## NiTeO4 (space group Imma), (110) surface, 8.5 Å film
r2SCAN results
remark: not the ground state
CBM depth below vacuum: 5.5 eV

## SrLaIr2Ga2 (space group P-3m1), (11-20) surface, 8.6 Å film
HSEsol results
electron work function: 3.0 eV

## ordered Ga0.25Al0.75P (space group #25), V_Ga⁰ center, biaxial ε_∥ = -0.75% in (100) ({110} in cubic indices), 32 atoms/cell
PBEsol results
average outward displacement of the defect's nearest neighbors: -0.136 Å
maximum atomic displacement in the host lattice: 0.163 Å

## Ta3Te4 (space group P63/m)
r2SCAN results
density of states N(E) averaged over approximately E_F ± 0.4 eV: 0.374 states/eV per atom

## As3PSc8Se4 (space group #166)
r2SCAN results
density of states N(E) averaged over approximately E_F ± 0.4 eV: 0.407 states/eV per atom
mixing energy relative to Sc2AsSe and Sc2PSe in the R-3m structure: 1.499 meV per atom

## SnB2O3F2 (space group P31m), sheet, 2 layers
rVV10 results
cleavage energy: 2.2 J m-2

## Hf2MoPd (space group #123)
PBEsol results
K_0: 169 GPa

## C3Hf2Mo2 (space group #12), (110) slab, film 9.0 angstroms in thickness
r2SCAN+rVV10 results
electron work function: 3.0 eV

## MoTe8Ti2Zr (space group #10), sheet, thickness of 2 layers
rVV10 results
remark: not the ground state
electron work function: 5.0 eV

## CoCu3Sc4 (space group #123), (110) slab, film 4.5 angstroms in thickness
HISS results
theoretical E_g: 0.0 eV

## CaMnFeSi2 (space group I-4m2), Ge substituting for Si, 25% Ge
r2SCAN results
density of states N(E) averaged over approximately E_F ± 0.4 eV: 0.494 states/eV per atom
DOS spin polarization near E_F: -10.28 %
net spin magnetization integrated over the cell: 8.162 Bohr magnetons
max. atomic spin moment m_s: 2.793 Bohr magnetons

## Ca2Co2Mg (space group #12)
MACE-MPA-0 (machine-learned potential) results
remark: doubtful: it relaxed to a cell whose proportions differ from the given one's by over 8%
G_VRH: 19.10 GPa
aggregate Young's modulus Y (VRH): 48.18 GPa
Hill-averaged Poisson ratio: 0.261
aggregate compressional wave velocity V_P: 4.166 km/s
shear sound speed (polycrystalline): 2.369 km/s
elastic Debye temperature θ_D: 281.1 K

## Co4NiPd (space group #38), (110) slab, film 5.4 angstroms in thickness
PBEsol results
density of states N(E) averaged over approximately E_F ± 0.2 eV: 1.204 states/eV per atom
DOS spin polarization near E_F: -64.51 %
max. atomic spin moment m_s: 1.902 Bohr magnetons

## AgScZn2 (space group #225)
HSE06 results
remark: doubtful: it includes the strain energy of another functional's geometry
heat of formation: -0.3 eV per atom

## PtCuAl3 (space group P3m1)
PET-OMAD-S (machine-learned potential) results
remark: without LO-TO splitting
highest-frequency Γ mode without LO–TO splitting: 362 1/cm

## RhGa4Al (space group I4/mcm), Fe substituting for Al, 25% Fe
HISS results
density of states N(E) averaged over approximately E_F ± 0.4 eV: 0.292 states/eV per atom
DOS spin polarization near E_F: 7.27 %
net spin magnetization integrated over the cell: 2.61 Bohr magnetons
max. atomic spin moment m_s: 3.268 Bohr magnetons

## ordered Sn0.25Si0.25Ge0.5 (space group #25), V_Ge⁰ center (site 3 of 6), 32-atom host supercell, chemical potentials taken from the elemental phases
SCAN results
remark: doubtful: it includes the strain energy of another functional's geometry
energy of formation: 2.4 eV

## Al3Cu2Rh (space group #164), Al_Rh⁰ center, periodic cell with 36 atoms
r2SCAN results
average outward displacement of the defect's nearest neighbors: 0.099 Å
maximum atomic displacement in the host lattice: 0.105 Å

## SrMoF6 (space group R-3)
PBEsol results
a: 6.145 Å
unit-cell parameter c: 15.06 Å

## Sc2In3 (space group P4/m), neutral In vacancy (next to 4 In and 8 Sc), 30-atom cell
WC results
density of states N(E) averaged over approximately E_F ± 0.4 eV: 0.776 states/eV per atom

## Zr3AlC2 MAX phase (space group P63/mmc), Pd substituting for Al, 1 in 6
r2SCAN results
density of states N(E) averaged over approximately E_F ± 0.4 eV: 0.312 states/eV per atom

## AlAu5Mg4 (space group #123), (101) slab, film 12.7 angstroms in thickness
LDA results
electron work function: 3.7 eV

## AlTaV (space group #74), Ta_V⁰ center, 36-atom host supercell, chemical potentials taken from the elemental phases
PBEsol results
energy of formation: 0.5 eV

## Sc2Ir5P2 (space group P4/mmm)
r2SCAN results
density of states N(E) averaged over approximately E_F ± 0.4 eV: 0.338 states/eV per atom